First-principles data

Compound & Symmetry & Method & Enthalpy of formation [eV atom⁻¹] \\
\hline
rhombohedral VW4C5 & R-3m & r²SCAN & -0.2 \\
orthorhombic FeCoAs2 & Pmc2_1 & r²SCAN & -0.1 \\
triclinic C3H4SeS & P-1 & r²SCAN+rVV10 & 0.2 \\
Ni2Ta6C3S6 & R-3m & r²SCAN+rVV10 & -0.9 \\
trigonal BaSc2ZrSe6 & P312 & r²SCAN+rVV10 & -1.9 \\
Li4NdPt2 & P42/mnm & GGA-PBEsol & -0.5 \\
orthorhombic CsLiAu2Te2 & Cccm & r²SCAN+rVV10 & -0.7 \\
orthorhombic CoTi2O5 (cobalt dititanate) & Cmcm & GGA-PBE & -2.5 \\
monoclinic In2PaF7 & C2/c & r²SCAN & -3.2 \\
orthorhombic Nd2SnS5 & Pbam & r²SCAN & -1.7 \\
Zn3(SO4)2(TeO3) & P1 & r²SCAN & -1.4 \\
tetragonal Ti2Sb & I4/mmm & r²SCAN & -0.5 \\
Cu2MgS2 & P42/nmc & HSEsol & -0.8 \\
monoclinic K2MgHfS4 & P2/m & r²SCAN+rVV10 & -1.7 \\
scheelite-type europium(II) molybdate & - & r²SCAN & -2.8 \\
monoclinic LuBO3 (lutetium borate) & P2_1/c & r²SCAN & -3.2 \\